Simulation summary

Calculations on the reaction Ti(CH3)2Cp2* → Ti(CH3)Cp2* + CH3* on Si-terminated C54-TiSi2(111) precovered with 5.5 I per nm² (1.82 nm² cell) with r²SCAN+rVV10//rev-vdW-DF2 (remark: the same calculation in rev-vdW-DF2 missed its lab check on clean surfaces' barriers; any barrier to entering the layer is left out; no saddle, and the path may rise further) yield an energy of the proposed path's top relative to the gas-phase reactant of -0.59 eV.